Calculated properties

crystal, symmetry, system, theory, remark, A_iso(⁷⁵As) [MHz], ⁷⁵As anisotropic hyperfine constant b (A∥ = a + 2b) [MHz]
cubic GaAs, -, "hydrogen interstitial defect, charge 0, spin 1/2, about C3v symmetry, nucleus: As with 4 Ga at 2.43 to 2.45 Å, 4.58 Å from the atom with the most spin, mean of 3 alike", r²SCAN on HSE06 geometries, this charge is never the stable one; the isotropic part lacks core polarization; in a test radical the isotropic part was over 25% off the all-electron value, 48.2, 7.93
monoclinic HfO₂, -, "arsenic dopant on an oxygen site, charge 0, spin 1/2, on the O site with 3 Hf at a mean 2.08 Å, about C1 symmetry, nucleus: As with 4 Hf at 2.46 to 2.79 Å and 3 O at 2.59 to 2.79 Å, part of the defect and with the most spin", PBEsol on HSE06 geometries, this charge is never the stable one; the isotropic part lacks core polarization; in a test radical the isotropic part was over 25% off the all-electron value, 28.6, 207
α-quartz SiO₂, "P3₂21, No. 154", "arsenic dopant on a silicon site next to a carbon dopant on a silicon site, charge 0, spin 1/2, about C1 symmetry, nucleus: As with 4 O at 1.73 to 1.90 Å, part of the defect and with the most spin", r²SCAN on HSE06 geometries, this charge is never the stable one; the isotropic part lacks core polarization; in a test radical the isotropic part was over 25% off the all-electron value, 3712, 81.1
4H-SiC, -, "arsenic dopant on a silicon site next to a carbon interstitial, 4H polytype, charge 0, spin 1/2, on the hexagonal site of Si, about Cs symmetry, nucleus: As with 4 C at 1.77 to 1.93 Å, part of the defect, 1.77 Å from the atom with the most spin", PBEsol on HSE06 geometries, the isotropic part lacks core polarization; in a test radical the isotropic part was over 25% off the all-electron value, -45.1, -4.32